Calculated properties

* bare β-Si3N4(0001), O atom (in OH; bonded to H, and to Si of the surface; donating an H bond to N) of reacted HCOOH (split into OH (on Si) and CHO (on N and Si)), coverage 0.67 per nm²: HSE06 ΔSCF on r2SCAN+rVV10 geometries (remark: not checked against measurements; the surface is metastable, as it has a lower form; other products may be lower) O 1s binding energy shift relative to O bonded to H and C in gas-phase HCOOH -3.30 eV
* zinc-blende SiGe (space group F-43m), interstitial Cr, an ordered alloy, charge +1, spin 5/2, about Td symmetry, nucleus: Ge with 4 Si at 2.39 to 2.40 Å, 4.9 Å from the atom with the most spin, mean of 4 alike: r2SCAN on HSE06 geometries spin-up minus spin-down electron count in the atom's Voronoi cell 0.008 electrons
* NH2NH adsorbed on Ru(0001) precovered with 2.0 tmm per nm², 1.02 nm² cell, tmm: trimethylenemethane: r2SCAN+rVV10//rev-vdW-DF2 (remark: the same calculation in rev-vdW-DF2 missed its lab check on clean surfaces) formation energy relative to NH3(g) and H2(g) 0.29 eV, change in adsorption energy relative to the clean surface (positive = weaker binding) 0.24 eV
* clean (-111) face of HfO2 in the monoclinic phase, C atom (in C4H13N2Si; bonded to 3 H and N; one of 4 alike) of the adsorbed product of the step SiH(NMe2)3 → SiH(NMe2)2* + NMe2*, coverage 0.76 per nm²: r2SCAN+rVV10 (remark: the product may have lower forms) distance from C to its nearest bonded H neighbour 1.09 angstrom, max. C-H bond distance 1.10 angstrom, d(C–N) 1.47 angstrom, z − z(top heavy atom of the adsorbate-free surface) 1.9 angstrom
* ZrHfO4 (space group No. 4), Pd at an interstitial site, an ordered alloy, in the growth that favours it most, with chemical potentials relative to the elements of 0 eV for Pd: r2SCAN with HSE06 band edges (remark: a lower state may be missing; not checked against measurements) E_f(q = -3, E_F = E_VBM) 19.02 eV, E_f(q = -4, E_F = E_VBM) 24.16 eV, ΔH_f (E_F = E_VBM + E_g/2) 5.28 eV
* NbSi2 (space group P6222), H trapped at a vacancy of Nb: RPBE on rescaled r2SCAN geometries (remark: not checked against measurements) log₁₀ c_v for 50% H trapping at 100 °C (c_v in vacancies per host atom) -7.4, log₁₀ c_v for 50% H trapping at 400 °C (c_v in vacancies per host atom) -4.5, log₁₀ c_v for 50% H trapping at 800 °C (c_v in vacancies per host atom) -3.2
* amorphous Ga-Zn oxide (Ga:Zn = 1:5), O atom (of a hydroxyl; neighbours Ga at 1.93 Å (which has 4 O), Zn at 2.13 Å (4 O), Zn at 2.19 Å (4 O); H at 0.993 Å; 0.99 Å from the defect) at interstitial H (charge +1; as a hydroxyl; nearest metals Zn at 2.4 Å, Ga at 2.5 Å, Zn at 2.6 Å, Ga at 2.6 Å and Zn at 2.8 Å), 1 eV broadening, energy scale calibrated to ZnO's measured peak: r2SCAN with a full core hole (remark: such values missed their lab check; a learned potential made the glass) E_onset (O K-edge, σ = 0.25 Mb) 534.23 eV, O K-edge XAS intensity-weighted average energy (IWAE, 528–548 eV) 539.32 eV, O K-edge NEXAFS peak position (1st of 2) 538.8 eV, O K-edge XAS peak position (peak 2 of 2) 546.7 eV
* polar orthorhombic (Pca21) Hf0.5Zr0.5O2 with N on 3.12% of the anion sites and compensating vacancies on 1.56% of the O sites, (111) film at -2% biaxial strain, one quasi-random Hf16Zr16O61N2 cell, uniform polarization reversal with oxygen crossing the cation planes, through Pbcm: r2SCAN meta-GGA (remark: the same calculation in r2SCAN+rVV10 missed its lab check; real films switch at far lower fields) intrinsic coercive field for forward switching, from the steepest slope of the energy path 18.3 MV/cm, theoretical intrinsic coercivity from the steepest slope of the polarization-reversal path, backward 17.6 MV/cm
* bare Pt(111) surface, ordered monolayer of the phosphonic acid C8H19O3P (R-PO(OH)2 → RPO3H* + ½ H2, R = octyl), 4.28 molecules per nm², 2 per cell: BEEF-vdW on rev-vdW-DF2 geometries (remark: not checked against measurements) bare-surface work function Φ_0 5.92 eV
* Ir(111), with a quarter layer of O in fcc hollows (2×2), band of the twist of CH2 bonded to C and Ir (mixed with the bend of CH bonded to two C and Pt; one mode per cell) at the reacting site after the step Pt(MeCp)Me3 → C9H15Pt* + H* (Pt(MeCp)Me3 dissociates at a C-H bond of the ring's methyl), 1.0 nm² cell: r2SCAN+rVV10 (remark: the product may have lower forms) participation of the named motion in the band 49 %
* cubic diamond (C), substitutional Si impurity adjacent to a substitutional Be impurity, charge -1, spin 1/2, about C3v symmetry, nucleus: C with 4 C at 1.54 to 1.56 Å, 4.23 Å from the atom with the most spin, mean of 3 alike: DD-PBE0 on HSE06 geometries ¹³C Fermi contact term a 7.83 MHz, ¹³C anisotropic hyperfine parameter b (A∥ = a + 2b) 0.62 MHz, spin-up minus spin-down electron count in the atom's Voronoi cell 0.004 electrons
* N diffusion along the coincidence interface of Rh(111) with N-terminated WC-type TaN(0001), matched at 16:13 surface cells, rotated by 13.9°, TaN strained by 1.5% and 1.5%: RPBE (remark: the same calculation in r2SCAN missed its lab check; an idealized interface) total activation energy for diffusion along [-101] 1.16 eV, total activation energy for diffusion along [1-21] 1.16 eV, minimum activation energy over directions, referenced to bulk diffusion 0.03 eV, Q_gb,min − Q_bulk + E_seg -0.36 eV
* amorphous gallium zinc oxide with an atomic Ga:Zn ratio of 5:1, O atom (bonded to 3 Ga and 1 Zn at 1.85 to 2.19 Å), defect-free, quenched sample 8: LAK on r2SCAN geometries (remark: such values missed their lab check; a learned potential made the glass; the sign means little, as η is near 1) C_Q(¹⁷O) 1.68 MHz
* In-Ga-Zn oxide (amorphous, 1:1:2 metal atomic ratio), Zn atom (neighbours O at 1.86, 1.98 and 2.02 Å; H at 1.63 Å; nearest metal Ga at 2.90 Å; 1.63 Å from the defect) at interstitial H (charge -1; as H on metal; nearest metals Zn at 1.6 Å, In at 1.9 Å, Ga at 2.5 Å, Ga at 3.0 Å and Ga at 3.4 Å): HSE06 on r2SCAN geometries (remark: such values missed their lab check; a learned potential made the glass; usually not the lowest form at this charge; includes a lasting rearrangement of the glass; the sign means little, as η is near 1) ⁶⁷Zn C_Q 18.9 MHz, electric field gradient asymmetry parameter 0.89
* clean Si(001)-2×1, neutral S atom on Si's site, 2.36 nm² cell: r2SCAN+rVV10 (remark: includes a rearrangement of the surface; the reference's carrier lies at the surface, so it depends on that one's depth) d̄(S–host), fourth layer, under-row site 2.21 angstrom
* In-Ga-Zn oxide (amorphous, 5:1:6 metal atomic ratio), O atom (bonded to 2 In and 2 Zn; 2.98 Å from the defect) at an O vacancy holding two H (charge +2; as one H on metal and a hydroxyl; the missing O was bonded to 4 Zn; nearest metals Zn at 1.9 Å, Zn at 1.9 Å, Zn at 2.0 Å, Zn at 2.0 Å and Ga at 3.6 Å): r2SCAN meta-GGA (remark: such values missed their lab check; a learned potential made the glass) C_Q(¹⁷O) -1.81 MHz, electric field gradient asymmetry parameter 0.25